Computed values

| formula | space group | case | method | remark | surface energy σ [J m-2] | measured |
|---|---|---|---|---|---|---|
| TiSe2S(10-3) surface | No. 11 | - | r2SCAN+rVV10 | - | 0.22 | - |
| La14Cr14O39(110) surface | No. 5 | - | r2SCAN+U | - | 1.62 | - |
| monoclinic N2O4(111) surface | - | - | r2SCAN+rVV10 | - | 0.14 | - |
| PoTeSe(111) surface | No. 11 | - | r2SCAN+rVV10 | perhaps lowered by a distortion | 0.28 | - |
| SrBeSi5(021) surface | No. 36 | - | DFT (r2SCAN) | - | 1.02 | - |
| B5C2N5(11-22) surface | No. 156 | - | DFT (r2SCAN) | may be polar | 3.46 | - |
| Mn2CoZn(210) surface | No. 136 | - | DFT (r2SCAN) | - | 1.81 | - |
| Fe2Pd3CuAl6(01-13) surface | No. 164 | - | DFT (r2SCAN) | - | 1.61 | - |
| LiZn2ScS4(0001) surface | No. 156 | - | r2SCAN+rVV10 | - | 0.56 | - |
| Na2GeS3 | Cmc21 | (100) surface | DFT (r2SCAN) | - | 0.22 | - |
| CsTl3In4Se6(001) surface | No. 12 | - | r2SCAN+rVV10 | may be polar | 0.74 | - |
| Li4HfF8(111) surface | No. 62 | - | DFT (r2SCAN) | - | 0.51 | - |
| BaMgO2(10-12) surface | No. 152 | - | DFT (r2SCAN) | - | 1.10 | - |
| hcp Co(10-11) surface | - | - | DFT (r2SCAN) | - | 2.46 | Co (β (HCP), P63/mmc): mean surface energy 2.1 J/m² |
| NbWMn4(21-30) surface | No. 186 | - | DFT (r2SCAN) | - | 2.43 | - |
| MnPdGa4(321) surface | No. 139 | - | DFT (r2SCAN) | - | 1.04 | - |